According to r²SCAN with semicore states, a Zn atom (bonded to 5 O at 2.00 to 2.27 Å) in amorphous InGaZnO4 (cooled at 3 K/ps) (defect-free, quenched sample 4) (remark: such values missed their lab check; a learned potential made the glass) has a quadrupole coupling C_Q of ⁶⁷Zn of -22.5 MHz.